MnPd5 in Cmmm
functional: r2SCAN with spin-orbit coupling, self-consistent
magnetic anisotropy constant K (r²SCAN, self-consistent): 0.34 MJ/m³
magnetocrystalline anisotropy energy (MAE) per magnetic atom from self-consistent r²SCAN calculations: 0.188 meV